Crystal	Symmetry	System	Functional	Result
Al2InN6Sc3	Amm2, No. 38	-2.4% uniaxial strain along [010]	PBEsol	elastic strain energy 6.561 meV per atom; tension-positive uniaxial stress -8.276 GPa
AgO2Tl	R-3m, No. 166	+1.2% biaxial strain in the (11-20) plane	PBEsol	near-Fermi-level density of states (DOS, window half-width ≈ 0.2 eV) 0.250 states/eV per atom; average electron speed at the Fermi level 2.367 10⁵ m/s; elastic strain energy 2.425 meV per atom; direction-averaged in-plane stress σip (positive for tension) 2.136 GPa
Ag3Cr	I4/mmm, No. 139	-	PBEsol	bulk elastic modulus 116 GPa
Cu5NiV2	P-4m2, No. 115	-	r2SCAN	near-Fermi-level density of states (DOS, window half-width ≈ 0.2 eV) 0.754 states/eV per atom